Task: estimate the r²SCAN+rVV10//rev-vdW-DF2 result for the reaction Ru(CH2CHCH2)2(cod)* → Ru(CH2CHCH2)(CH2CCH2)(cod)* + H* on Ru(0001) (cod: 1,5-cyclooctadiene) (remark: this method puts whole depositions too far uphill; a bond is so stretched that an adsorbate may be little more than its pieces).
Answer: energy change of the surface reaction, each species adsorbed on its own -2.43 eV

Q: What does rev-vdW-DF2//r²SCAN+rVV10 give for the reaction InMe3 → InMe2* + Me* (dissociative adsorption) on clean Mo(110) (1.12 nm² cell) (remark: not checked against measurements)?
A: The E_rxn at the most stable site found (product vs. separated reactants) is -2.98 eV.